First-principles data

Compound	Space group	System	Functional	Remark	Result
calcium hexafluoroplatinate(IV)	R-3	Lu replacing Ca, 1 in every 4 substituted	r²SCAN+D3(BJ)-ATM	-	total spin moment per cell 1 μ_B; largest on-site spin moment 0.215 μ_B
Li2SrSe2	P-3m1	neutral Sr vacancy, 30-atom cell	PBEsol0	doubtful	total spin moment per cell 0.500 μ_B; largest on-site spin moment 0.057 μ_B
Al6GaAs6Sb	R3m	neutral Al vacancy (site 5 of 6), 42-atom supercell	PBEsol	doubtful: the moment doesn't fit the electron count, so bands are partly filled on this k-mesh	total spin moment per cell 0.556 μ_B; largest on-site spin moment 0.071 μ_B
orthorhombic La2CoO4	Cmce	N substituting for O (6-fold site), 1 in 16	HSE06	doubtful	total spin moment per cell 9 μ_B
chromic iodide	P-31m	neutral I vacancy, 24-atom supercell	r²SCAN+rVV10	-	total spin moment per cell 19 μ_B; largest on-site spin moment 3.493 μ_B
CuGdOSe	P4/nmm	Sb replacing Se, 1 in every 8 substituted	PBEsol	doubtful	total spin moment per cell 55.67 μ_B; largest on-site spin moment 6.832 μ_B
Ga2In4PAs5	C2	Ti replacing In (next to 3 As and 1 P), 1 in every 12 substituted	LDA	doubtful: the moment doesn't fit the electron count, so bands are partly filled on this k-mesh	total spin moment per cell 0.833 μ_B; largest on-site spin moment 0.632 μ_B
SnHfMg4O8	F-43m	neutral interstitial Li atom, 28-atom supercell	AM05	doubtful	total spin moment per cell 0.000 μ_B; largest on-site spin moment 0.000 μ_B